First-principles data

1. Ti3PN (110) surface (Cmcm, no. 63), 9.1 Å film: PBEsol E_surf 2.59 J m⁻²
2. Ag2AlBSe4 (I-4), (100) surface, 14.4 Å film: r2SCAN (remark: doubtful: it includes the strain energy of another functional's geometry) E_surf 0.65 J m⁻²
3. Cu4Ni2Ca (101) surface (I4/mmm, no. 139), 3.8 Å film: r2SCAN E_surf 1.75 J m⁻²
4. Al2PSb (110) surface (Pmc2_1, no. 26), 10.6 Å film: PBEsol E_surf 0.62 J m⁻²
5. Sr2TaN3 (C2/c), (001) surface, 18.7 Å film: SevenNet-l3i5 (machine-learned potential) E_surf 0.80 J m⁻²
6. LuYS3 (110) surface (Cmcm, no. 63), 10.7 Å film: PET-MAD-S 1.6 (machine-learned potential) E_surf 1.09 J m⁻²
7. Al6P5Sb (100) surface (C2, no. 5), 5.9 Å film: PBEsol E_surf 1.01 J m⁻²
8. MnNiCu2 (I4/mmm), (100) surface, 5.3 Å film: r2SCAN (remark: doubtful: it includes the strain energy of another functional's geometry) E_surf 1.95 J m⁻²
9. Hg3STe2 (Imm2), (100) surface, 6.7 Å film: vdW-DF-cx (remark: doubtful: it includes the strain energy of another functional's geometry) E_surf 0.28 J m⁻²
10. SrGeV2O8 (100) surface (C2/m, no. 12), 12.6 Å film: r2SCAN E_surf 1.89 J m⁻²
11. AgCuSn (F-43m), (110) surface, 4.3 Å film: HSE06 (remark: doubtful: it includes the strain energy of another functional's geometry) E_surf 0.81 J m⁻²
12. lanthanum fluoride sulfide (LaSF) (P-6m2, no. 187), (11-20) facet, 16.4 Å film: SevenNet-0 (machine-learned potential) E_surf 0.72 J m⁻²
13. Mo4W3Ta2 (11-20) surface (P-3m1, no. 164), 6.7 Å film: SG4 (remark: doubtful: it includes the strain energy of another functional's geometry) E_surf 3.49 J m⁻²
14. TlScGeBr6 (11-20) surface (P312, no. 149), 10.5 Å film: HISS+SOC (remark: doubtful: it includes the strain energy of another functional's geometry) E_surf 0.13 J m⁻²
15. Al2AuMg8 (001) surface (Immm, no. 71), 21.4 Å film: r2SCAN E_surf 0.76 J m⁻²
16. bismuth orthovanadate (BiVO4) (C2, no. 5), (100) facet, 9.5 Å film: MACE-MPA-0 (machine-learned potential) E_surf 0.35 J m⁻²
17. Bi2La3Se (10-10) surface (P-3m1, no. 164), 11.7 Å film: HSE03 (remark: doubtful: it includes the strain energy of another functional's geometry) E_surf 1.24 J m⁻²
18. Al2Pt4YMg (11-20) surface (R-3m, no. 166), 8.6 Å film: PBEsol E_surf 1.54 J m⁻²
19. Zr2PdAl3 (P63/mmc), (10-10) surface, 9.2 Å film: r2SCAN E_surf 1.76 J m⁻²
20. Sc5As4S (100) surface (I4/m, no. 87), 8.5 Å film: HISS (remark: doubtful: it includes the strain energy of another functional's geometry) E_surf 1.04 J m⁻²
21. SnY2N (11-20) surface (R-3m, no. 166), 5.2 Å film: r2SCAN E_surf 1.30 J m⁻²
22. CsLiPbSe2 (C2/m), (010) surface, 9.0 Å film: r2SCAN+rVV10 E_surf 0.28 J m⁻²
23. Ag3Br2Cl2 (P-1), (100) surface, 7.8 Å film: MACE-MPA-0 (machine-learned potential) E_surf 0.10 J m⁻²
24. Ni3Sn2Sb2 (Cm), (010) surface, 8.1 Å film: PBEsol E_surf 1.03 J m⁻²